{"compound": "Ni3SiC", "space_group": "Cmcm", "method": "DFT-PBE", "maximum atom-resolved spin moment [μ_B]": 0.000}
{"compound": "VZr2HfN4", "space_group": "Pmm2", "system": "on the lattice of HfZr2TiN4", "method": "DFT-HSE06", "maximum atom-resolved spin moment [μ_B]": 2.213}